First-principles data

Crystal; Symmetry; System; Method; Remark; Result
amorphous gallium zinc oxide with an atomic Ga:Zn ratio of 1:1; -; "O atom (bonded to 2 Ga and 2 Zn; 3.59 Å from the defect) at an O vacancy holding one H (charge -1; as H on metal; the missing O was bonded to 2 Ga and 1 Zn; nearest metals Zn at 1.7 Å, Ga at 1.9 Å, Zn at 2.5 Å, Zn at 3.0 Å and Ga at 3.1 Å)"; HSE06 on r2SCAN geometries; "such values missed their lab check; a learned potential made the glass; metals trap two of the electrons; includes a lasting rearrangement of the glass"; C_Q(¹⁷O) 2.87 MHz
adsorbed CH3CH2I on Me-amd-precovered (3.1 nm⁻²) Ru(0001); -; 1.59 nm² cell, Me-amd: N,N'-dimethylacetamidinate; optB88-vdW//rev-vdW-DF2; the same calculation in rev-vdW-DF2 missed its lab check on clean surfaces; ΔE_ads (negative for stable adsorption) -0.63 eV
Si0.5Ge0.5(100)-(2×1), with one H on each dimer atom, then modified (added O: 13.1 per nm²); -; recoil ejection of SiO from the surface, kick along the outward normal to the group SiO as a whole with ligands that it shared with its neighbours, which has 3 Si-O and 1 O-Si bonds to the surface and whose Si lies 4.83 Å below the highest atom, 1.22 nm² cell at 0 K, one trajectory after a recoil of 22.4 eV; r2SCAN molecular dynamics; -; "magnetisation integrated within the SiO group's atomic spheres at t = 64.47 fs 0.00 μ_B; magnetisation integrated within the SiO group's atomic spheres at t = 81.25 fs 0.23 μ_B; magnetisation integrated within the SiO group's atomic spheres at t = 103.75 fs 0.00 μ_B; magnetisation integrated within the SiO group's atomic spheres at t = 129.25 fs 0.00 μ_B; magnetisation integrated within the SiO group's atomic spheres at t = 159.11 fs 0.00 μ_B; magnetisation integrated within the SiO group's atomic spheres at t = 191.71 fs 0.00 μ_B"
the aqueous cleavage of the W-O bond of WO2(OH)-OWO2OH (a cluster model of WO3) by oxalic acid; -; 3 further explicit waters, etchant at 1 mol/L, a path on which the metal first binds the new group; ωB97M-V/SMD//B3LYP-D4; "this method missed its lab check; the metal has fewer neighbors than in many solids, so may react far more easily than its film; the metal may hold too few waters; ωB97M-V's barriers on metals are below measured ones; forms with a further bridge, which can be much lower, were left out"; "gas-phase electronic contribution to ΔG‡ at 25 °C 37.8 kJ mol⁻¹; continuum solvation term of the activation Gibbs energy ΔG‡ at 25 °C 1.8 kJ mol⁻¹; ΔZPE‡ at 25 °C -1.8 kJ mol⁻¹; thermal enthalpy correction to ΔG‡ (excluding ZPE) at 25 °C -0.3 kJ mol⁻¹; contribution of the entropy of activation to ΔG‡ at 25 °C (−TΔS‡) -0.5 kJ mol⁻¹"
adsorbate-free Ni(111) surface; -; ordered monolayer of the alkyne C12H5F17 (R-C≡CH → RCC* + ½ H2, R = 1H,1H,2H,2H-perfluorodecyl), 2.4 molecules per nm², 1 per cell; rev-vdW-DF2; "this kind of calculation missed its lab check; such changes were mostly too negative"; Φ_coated − Φ_uncoated -0.81 eV
one cadmium atom on free-standing monolayer 1H-MoTe2 with oxygen in place of one tellurium of the upper face; -; where it lands from above, in a periodic sheet of 63 atoms; r2SCAN+rVV10; -; "HOMO energy referenced to vacuum at the atom-bearing face -5.17 eV; lowest unoccupied level relative to vacuum on the atom side -4.05 eV"
the reaction Ir(acac)3* + H* → Ir(acac)2* + Hacac* on Ir(100); -; Hacac: acetylacetone (enol), acac: acetylacetonate; RPBE//rev-vdW-DF2; this method puts whole depositions too far uphill; reaction energy with each species adsorbed separately -1.19 eV
amorphous InGaZnO4; -; "Ga atom (bonded to 6 O; 3.54 Å from the defect) at an O vacancy with one H 2.6 Å away (charge -1; as H on metal; the missing O was bonded to 1 In, 1 Ga and 1 Zn; the metals nearest to the vacant site are In at 1.5 Å, Ga at 1.6 Å, Ga at 2.6 Å, Ga at 3.5 Å and Ga at 3.6 Å)"; LAK on r2SCAN geometries; "such values missed their lab check; a learned potential made the glass; the structure isn't a minimum in HSE06; metals trap two of the electrons, and in HSE06 such forms are almost never as stable as charge +1"; ⁷¹Ga QCC (C_Q) 6.8 MHz
a-InGaZnO (In:Ga:Zn = 2:3:1); -; "O vacancy with one H 2.3 Å away (charge 0; as H on metal; the missing O was bonded to 2 In and 1 Ga; the metals nearest to the vacant site are Ga at 1.7 Å, In at 1.8 Å, In at 2.5 Å, Ga at 2.9 Å and Zn at 3.1 Å)"; hybrid DFT (HSE06); "not checked against measurements; a learned potential made the glass"; relative energy E_rel (zero at the mean of the two neighboring charge states, positive for a never-stable form) 0.94 eV
Ga2O3 in the amorphous state; -; "O atom (bonded to 3 Ga; 1.94 Å from the defect) at an O vacancy (charge +2; the missing O was bonded to 3 Ga; nearest metals Ga at 1.9 Å, Ga at 2.1 Å, Ga at 2.4 Å, Ga at 3.5 Å and Ga at 3.5 Å)"; DFT (r2SCAN); "not checked against measurements; a learned potential made the glass; without the cell's charged background, about 0.2 eV higher per unit of positive charge; with the core hole its sign may differ"; "initial-state contribution to the O 1s binding energy shift from the average over O atoms in the defect-free film 0.72 eV; ΔE_B(O 1s, initial state) with respect to the same site in the defect-free cell 0.68 eV"
adsorbed H2 on Al-terminated NiAl(100); -; -; r2SCAN+rVV10//rev-vdW-DF2; the same calculation in rev-vdW-DF2 missed its lab check; ΔE_ads (negative for stable adsorption) -0.03 eV
amorphous Ga-Zn oxide (Ga:Zn = 5:1); -; "O atom (bonded to 2 Ga and 1 Zn; 2.77 Å from the defect) at an O vacancy with one H 2.4 Å away (charge -1; as H on metal; the missing O was bonded to 3 Ga; the metals nearest to the vacant site are Ga at 1.5 Å, Ga at 1.7 Å, Ga at 2.1 Å, Ga at 3.1 Å and Zn at 3.4 Å)"; LAK on r2SCAN geometries; "such values missed their lab check; a learned potential made the glass; metals trap two of the electrons"; C_Q(¹⁷O) 5.04 MHz
aqueous conversion of [Cd(H3SiO4)(OH)(H2O)4] (distorted octahedral, singlet, ligand bound by 1 O, protonated at O ×3) to [Cd(H3SiO4)(OH)(H2O)3] (trigonal bipyramidal, singlet, ligand bound by 1 O, protonated at O ×3); -; "balanced by liquid water; ligand, in any protonation state: silicate"; LC-ωPBE-D3(BJ)/SMD//B3LYP-D4 with no outer waters; not checked against measurements; standard Gibbs energy change at 25 °C -9.7 kJ mol⁻¹
monoclinic ZrO2; P21/c; Pt on Zr's site, charge -3, spin 1/2, about C1 symmetry, nucleus: O with 4 Zr at 2.10 to 2.30 Å, 4.63 Å from the atom with the most spin; DD-PBE0 on HSE06 geometries; this charge is never the stable one; "¹⁷O A_iso -4.44 MHz; ¹⁷O anisotropic HFCC A_aniso (A∥ = A_iso + 2A_aniso) -1.15 MHz; ¹⁷O quadrupolar coupling constant C_Q -0.75 MHz; local spin population from Voronoi analysis 0.008 electrons"
amorphous In-Ga oxide (In:Ga = 1:2); -; In atom (bonded to 5 O at 2.03 to 2.23 Å), defect-free, quenched sample 7; LAK on r2SCAN geometries; "such values missed their lab check, which had only other elements; a learned potential made the glass"; ¹¹⁵In NMR quadrupolar coupling parameter C_Q -287 MHz
AlH3(N(CH3)3) adsorbed on Al-terminated γ-TiAl(110) precovered with 6.6 I per nm²; -; 1.37 nm² cell; optB88-vdW//rev-vdW-DF2; "the same calculation in rev-vdW-DF2 missed its lab check on clean surfaces; the layer rearranges into a higher form than its reference, and a lower one may exist; it may split as it lands; may include a further rebuilding of the surface"; ΔE_ads (negative for stable adsorption) -0.81 eV